DFT results

[HSE06] TlHF2 (R-3m): theoretical band-gap energy = 4.84 eV